Computed values

silicon phosphide (SiP), ultrathin sheet / DFT (LDA) / valence band maximum below the vacuum level: 5.96 eV
Al2BN3 (100) surface (Cmc21, orthorhombic), film thickness 13.4 Å / PBE0@PBE / calculated minimum vertical band gap: 4.729 eV
ScInN2 (P4/mmm), Cd substituting for In, 1 in 8 / DFT-PBE (remark: doubtful: it includes the strain energy of another functional's geometry) / substitution energy E_sub: 1.17 eV
GaP (P3m1), Ru substituting for Ga, 1 in 18 / DFT-PBE (remark: doubtful) / substitution energy E_sub: 1.58 eV
Na3AlP2 (sodium aluminum phosphide) (C2/c, monoclinic), neutral Al-site vacancy, calculated in a cell of 24 atoms / DFT-PBE / total spin moment per cell: 3 μB / maximum site-projected spin moment: 0.531 μB
GaAlO3 (R32) / DFT (LDA) (remark: doubtful: it includes the strain energy of another functional's geometry) / formation enthalpy: -2.83 eV per atom
AgCrTe2 (P-3m1), (11-20) surface, 4.2 Å film / DFT-PBEsol / surface energy γ: 0.35 J m-2
CdI2-type ferrous bromide (P-3m1, trigonal), ultrathin sheet, N = 5 layers / rev-vdW-DF2 / ⟨dNN⟩: 2.602 angstrom / thickness d from the bottommost to the topmost atom: 28.02 angstrom / average interlayer spacing: 6.250 angstrom
RhCo intermetallic (Amm2, orthorhombic), (010) slab, film thickness 7.4 Å / DFT-PBEsol / ⟨dNN⟩: 2.435 angstrom / film thickness measured between the outermost atomic centers: 5.559 angstrom / shortest interatomic contact: 2.355 angstrom
TaTi3Si4 (Pmmm), neutral Ta-on-Si antisite (site 1 of 2), 32-atom cell / DFT-PBE / average DOS within approximately ±0.4 eV of the Fermi level: 0.624 states/eV per atom
alpha-tin (110) surface (Fd-3m, cubic), 11.6 Å layer with hydrogen surface passivation / PW91 / conduction band minimum below the vacuum level: 4.48 eV
Mg3Cd4Hg2Zn3S12 (P31m, trigonal) / PET-MAD-S 1.6 (machine-learned potential) / formation enthalpy: -0.97 eV per atom